DFT results

Task: estimate the r²SCAN + Boltzmann transport with a constant relaxation time result for AgTe$_{3}$ (space group #229) (geometry optimized at the r²SCAN level) (remark: this method missed its lab check on Hall coefficients for a constant mean free path; without dispersion, so weakly bound layers or chains may lie too far apart; the lattice has imaginary phonons at 295 K in one or more functionals).
Answer: ordinary low-field Hall coefficient R$_{H}$ at 295 K (negative for electrons) -1.81 ×10⁻¹⁰ m³/C

Task: estimate the HSE06 hybrid DFT result for a defect pair of an interstitial H atom and a F-on-O substitution in m-ZrO$_{2}$ (lowest-energy configuration for each charge state) (remark: it may have changed its form; not checked against measurements).
Answer: ΔE$_{form}$ (-2% biaxial strain, (001) plane, q = 0) 2 meV

Q: What does rev-vdW-DF2//r²SCAN+rVV10 give for the reaction Hf(CH3)2* + F* + Al(CH3)3(g) → Hf(CH3)3* + AlF(CH3)2(g) at a top Hf atom (originally bonded to 6 F) on amorphous HfOF2 (1.39 nm² cell) (remark: not checked against measurements; one site of one small amorphous model)?
A: The ligand uptake energy (negative = exothermic) is 0.33 eV.

Task: estimate the PBE0-D3(BJ) result for gaseous Mg(thd)2 (thd: 2,2,6,6-tetramethyl-3,5-heptanedionato).
Answer: Mg-L bond length (L bound through O) 1.936 Å, intrinsic atomic orbital charge on the central Mg 1.66 e and net atomic charge of the central magnesium atom by Bader partitioning 1.77 e

Q: What does LAK on r²SCAN geometries give for an H atom (neighbours Ga at 1.64 Å (which has 3 O), In at 1.97 Å (4 O); nearest O at 2.59 and 2.71 Å) at an O vacancy holding two H (charge +2; as one H on metal and a hydroxyl; the missing O was bonded to 2 In and 1 Ga; nearest metals Ga at 1.7 Å, In at 2.0 Å, In at 2.4 Å, Ga at 3.3 Å and Zn at 3.8 Å) in low-density non-crystalline InGaZnO$_{4}$ (mass density 4.75 g/cm³) (remark: such values missed their lab check, which had only other elements; a learned potential made the glass)?
A: The C_Q(²H) is 0.086 MHz and the EFG tensor asymmetry is 0.02.

Task: estimate the PBEsol ΔSCF on r²SCAN+rVV10 geometries result for a C atom (in C2H5Zn; bonded to 3 H and C) of the adsorbed product of the step O-H* + ZnEt2 → O-ZnEt* + C2H6 on α-Al$_{2}$O$_{3}$ (0001) (hydroxylated, bridging OH: 15.3 nm⁻²) (areal coverage of 0.73 per square nanometer) (remark: its lab check passed, but had no case like this; the product may have lower forms).
Answer: C 1s core ionization energy (relative to the vacuum level of the surface with no adsorbate, calibrated using one experimental peak) 288.99 eV

Q: What does rev-vdW-DF2 give for CCHCCO(a) → CCHC(a) + CO(a) on the ruthenium (10-11) surface?
A: The stretched C–C distance of the dissociating bond in the transition state is 1.78 Å, the TS imaginary mode frequency with a frozen slab (absolute value) is 374 cm^-1, the q$_{Bader}$(ads) at the TS is -1.12 e and the ΔE$_{ZPE}$‡ for the forward reaction is -0.05 eV.

Task: estimate the ωB97M-V//ωB97X-D3(BJ) result for the gas-phase ion-pair dissociation e⁻ + SOCl → SCl⁺ + O⁻ + e⁻ (remark: not checked against measurements).
Answer: minimum energy thermochemically required for the reaction at 0 K 12.88 eV

Q: What does PBE0-D3(BJ) give for the gas-phase reaction Ti(OMe)4(NHMe2) → Ti(OMe)4 + HNMe2 (remark: not checked against measurements)?
A: The bond dissociation enthalpy, ΔH_298 is 55.1 kJ mol⁻¹ and the entropy of reaction, ΔS$_{rxn}$ (T = 298 K, P = 1 bar) is 180 J/(mol K).

Q: What does HSE06 hybrid DFT give for a defect pair of an interstitial O atom and an Al-on-Si substitution in 4H-SiC (4H polytype, charge 0, spin 1/2, on the quasi-cubic site of Si, about Cs symmetry, nucleus: Si with 4 C at 1.82 to 1.88 Å, 1.82 Å from the atom with the most spin, mean of 2 alike)?
A: The spin-up minus spin-down electron count in the atom's Voronoi cell is 0.005 electrons, the l = 0 projected spin population in the atom's PAW sphere is -0.004 electrons, the p-projected spin magnetization within the atom's PAW sphere is -0.011 electrons and the integrated d spin density inside the atomic PAW sphere is 0.011 electrons.

Q: What does GGA-PBEsol give for anatase TiO$_{2}$:In (2 In replacing Ti, 1 O vacancy, 12-formula-unit cell) (minimum-energy configuration among those examined, symmetry P1, at zero applied stress, ideal anatase axes ordered a ≤ b) (remark: the same calculation in r2SCAN+rVV10 missed its lab check)?
A: The soft TO mode frequency for E ∥ a is 264 cm^-1, the soft TO mode frequency for E ∥ b is 108 cm^-1, the c-axis soft-mode frequency is 329 cm^-1, the soft-mode fraction of the ionic dielectric constant along a is 0.11, the relative weight of the soft mode in the phonon part of the permittivity (E ∥ b) is 0.15 and the proportion of the ionic dielectric response along c arising from the soft phonon is 0.09.

Q: What does rev-vdW-DF2 give for adsorbed CH$_{2}$NH$_{2}$ on Al/Sc-terminated Al$_{3}$Sc(111)?
A: The nearest-neighbour C_ads–Al_surf distance is 2.16 Å, the nearest-neighbour C_ads–Sc_surf distance is 2.65 Å, the nearest-neighbour N_ads–Sc_surf distance is 2.23 Å, the C–H bond length in the adsorbate is 1.10 Å, the C–N bond length in the adsorbate is 1.49 Å and the N–H bond length in the adsorbate is 1.02 Å.

Task: estimate the HSE06-D3(BJ)//r²SCAN+rVV10 result for the reaction PH2* + H* → PH* + H2(g) (elimination from an adsorbed fragment; the group's H leaves with the other site's H) at two neighbouring rebonded atoms at a step's foot (Si-PH2 and Si-H) on 2×1-reconstructed Si(001) with rebonded SB steps, otherwise H-terminated (4.73 nm² supercell) (remark: not checked against measurements).
Answer: reaction energy including product desorption, at the best site found 1.51 eV

Q: What does GGA-PBEsol give for H at the Σ13 (431)[-111] symmetric tilt grain boundary in bcc Mo (one solute atom per 1.01 nm²) (remark: only its sign in r2SCAN was checked against measurements)?
A: The Rice-Wang strengthening energy per solute atom (positive = strengthening, negative = embrittling), solute left at its as-cleaved site is -0.57 eV.

Q: What does r²SCAN ΔSCF on r²SCAN+rVV10 geometries give for a C atom (bonded to 3 H and Al, and to Rh of the surface) of intact adsorbed AlMe2(OiPr) on bare Rh(111) (coverage 1.01 per nm²) (remark: its lab check passed, but had no case like this; partly dissociated, with a bond stretched by over 18%; at best metastable, as a reacted form is lower)?
A: The binding energy E$_{b}$ of the carbon 1s level with respect to the Fermi energy after calibration to one experimental line is 283.62 eV.

Task: estimate the a collision-limit estimate on PBE0-D3(BJ) result for the gas-phase reaction Co(guan)3 → Co(guan)2 + guan (guan: N,N'-diisopropyl-2-dimethylamidoguanidinato) (remark: not checked against measurements; the functionals disagree widely; a ground state's spin is unsure; at the collision or kT/h limit).
Answer: maximum possible log10 k∞ at 200 °C, k∞ in s⁻¹ 13.0, maximum possible log10 k∞ at 300 °C, k∞ in s⁻¹ 13.1 and maximum possible log10 k∞ at 400 °C, k∞ in s⁻¹ 13.1